Hf3TiN4 [Pm-3m]
functional: GGA-PBEsol
DOS within ~0.2 eV of E$_F$: 0.366 states/eV per atom

TiNb2C3 [P-3m1]
functional: GGA-PBE
DOS within ~0.2 eV of E$_F$: 0.348 states/eV per atom

Pd2In3 [P-3m1]
functional: r2SCAN meta-GGA
DOS within ~0.2 eV of E$_F$: 0.268 states/eV per atom
unscreened plasma energy averaged over polarisation directions: 5.791 eV
basal-plane Drude plasma energy ħω_p: 6.201 eV
ω$_p$ ∥ c: 4.869 eV
ρ × λ (directional average): 14.88 10⁻¹⁶ Ω m²
(ρλ)_ab: 13.29 10⁻¹⁶ Ω m²

rhombohedral antimony
functional: GGA-PBE
remark: doubtful: the k-mesh, or the interpolation on it, may be too coarse
DOS within ~0.2 eV of E$_F$: 0.069 states/eV per atom